With PBE, we obtain for a substitutional silicon impurity at the antimony site in filled skutterudite LaFe₄Sb₁₂ (dopant: Si, 4.17%) a net μ_spin per cell of 2.738 μ_B and a maximum local spin moment of 0.480 μ_B.
Calculations on the (100) surface of LiBeAs (space group P4/nmm) (7.5 Å film) with SCAN yield a computed minimum direct energy gap of 1.928 eV.
Calculations on a substitutional aluminum impurity at the cobalt site (next to 3 Co, 4 Ge, 3 Ru and 1 Si) in Co5 Ge2 Ru2 Si2 (space group P3m1, No. 156) (dopant: Al, 6.67%) with PBEsol yield a unit cell dimension a of 3.954 Å, a c of 10.12 Å, an average nearest-neighbor distance at the 11-coordinate dopant site of 2.543 Å and a relative variation of the volume per atom of 1.043 %.
When the (111) surface of Ag (Fm-3m) is measured, the work function is 4.5 eV (single crystal, (111) face, 298 K, UPS secondary electron cutoff). Calculations on the (111) surface of Ag (space group Fm-3m) (9.6 Å film) with PBE yield an electron work function of 4.47 eV.